Calculated properties

GAM gives a (001)-oriented orthorhombic ScTi3 surface (space group Pmmn) (10.4 Å film) a calculated band gap Eg of 0.00 eV.
HSE06 hybrid DFT gives monoclinic Ba2LaNbO6 (space group C2/m) a calculated largest energy gap near the Fermi level of 4.638 eV and a calculated electronic gap between occupied and empty levels of 4.638 eV.
HSE12 gives a (10-10)-oriented trigonal KFeMo2O8 surface (space group P-3m1) (14.8 Å film) a calculated band gap Eg of 2.78 eV.
HSE12 gives a (110)-cut slab of Zr3Fe2Rh (about 9 Å thick ({110} on the underlying cubic axes), with Co for the outermost Fe) a calculated band gap Eg of 0.00 eV.
r²SCAN+SOC gives substitutional In on the Sn site in hexagonal La2Pt3Sn (space group P63/mmc) (1 in 6) a DOS within ~0.4 eV of EF of 0.672 states/eV per atom.
DFT (PBEsol) predicts that monoclinic PdPt3Si4 (space group Pm) has a formation energy per atom of -0.71 eV per atom.
HSE06 hybrid DFT gives Pb substituting for Al (4-fold site) in CaPtAl4 (space group P21/m) (1 in 16) a DOS within ~0.4 eV of EF of 0.257 states/eV per atom.
HSE06 hybrid DFT gives a (100)-oriented tetragonal SrPtGa3 surface (space group I4mm) (8.7 Å film) an electron work function of 3.81 eV.
SCAN0 predicts that a neutral P interstitial in hexagonal RaIn2P2 (space group P63/mmc) (30-atom cell) (remark: doubtful) has a calculated largest energy gap near the Fermi level of 0.332 eV and a calculated electronic gap between occupied and empty levels of 0.000 eV.
r2SCAN meta-GGA predicts that a neutral vacancy on the As sublattice (site 3 of 4) in monoclinic Ga6AlAs4Sb3 (space group Cm) (42-atom cell) has an average nearest-neighbor outward relaxation at the defect site of -0.194 Å and a maximum change in position of a host atom of 0.562 Å.
HSEsol gives a (110)-oriented tetragonal Y5Bi4S surface (space group I4/m) (13.6 Å film) an electron work function of 3.81 eV.
r2SCAN meta-GGA gives S substituting for F (6-fold site) in Cs2NaAuF6 (space group I4/mmm) (1 in 18) a cell spin magnetic moment of 0.999 μB and a maximum atom-resolved spin moment of 0.498 μB.